NiTi₃Zn₂(112̄2) slab [P3̄m1] by r2SCAN+rVV10 -> surface energy σ 2.21 J/m²
rocksalt GeTh(1 0 0) slab by r2SCAN meta-GGA -> surface energy σ 0.94 J/m²
CrNdO₃(1 2 1) slab [Pnma] by r2SCAN meta-GGA -> surface energy σ 1.59 J/m²
BeHf₆N₄(1 3 1) slab [C2/m] by r2SCAN meta-GGA -> surface energy σ 1.73 J/m²
Au₂HoZn₉(1 0 0) slab [I4₁/amd] by r2SCAN meta-GGA -> surface energy σ 1.25 J/m²
Ba₆O₁₄Ru₃(101̄0) slab [P3] by r2SCAN meta-GGA -> surface energy σ 0.42 J/m²
BaPdP2O7 [Pnma], (211) surface by r2SCAN meta-GGA (remark: may be polar) -> surface energy σ 0.79 J/m²
BLuSi(101̄2) slab [P6̄m2] by GGA-PBEsol -> surface energy σ 1.94 J/m²
InPt₇(3 3 1) slab [Fm3̄m] by r2SCAN meta-GGA -> surface energy σ 1.69 J/m²
AuBe₈Cd₁₅O₂₄(1̄ 1 1) slab [P1] by r2SCAN meta-GGA (remark: may be polar) -> surface energy σ 0.92 J/m²
Si₂Sr₃(0 0 1) slab [P4₃2₁2] by r2SCAN meta-GGA -> surface energy σ 0.75 J/m²
Ni5Si3 [P63/mcm], (10-12) surface, no spin by r2SCAN meta-GGA -> surface energy σ 1.51 J/m²
Sc6MgRu5 [Immm], (101) surface by r2SCAN meta-GGA -> surface energy σ 1.77 J/m²
Ag₂AlGaTe₄(1 2 1) slab [I4̄] by r2SCAN+rVV10 -> surface energy σ 0.52 J/m²
clinopyroxene GeMnO₃(0 1 0) slab by r2SCAN+U -> surface energy σ 0.80 J/m²
Mg2CdTe3 [Cc], (101) surface by r2SCAN meta-GGA -> surface energy σ 0.35 J/m²